Simulation summary

InGaZnO4 in a low-density amorphous state at 4.75 g/cm³, O atom (bonded to 2 In and 1 Ga; 3.36 Å from the defect) at an O vacancy holding one H (charge -1; as H on metal; the missing O was bonded to 2 In and 1 Ga; nearest metals Ga at 1.7 Å, In at 2.6 Å, Ga at 3.2 Å, Zn at 3.3 Å and In at 3.5 Å) by LAK on r2SCAN geometries (remark: such values missed their lab check; a learned potential made the glass; it may ionize in a larger cell; metals trap two of the electrons, and in HSE06 such forms are almost never as stable as charge +1; the sign means little, as η is near 1) → C_Q (e²qQ/h) of ¹⁷O 3.90 MHz